First-principles data

Calculations on O at the Σ5 (001) twist grain boundary in fcc Al (one solute atom per 0.80 nm²) with r2SCAN meta-GGA (remark: not checked against measurements) yield an E_seg^FS of an interstitial solute from bulk Al, solute kept at its as-cleaved position (negative = bound) of -0.02 eV.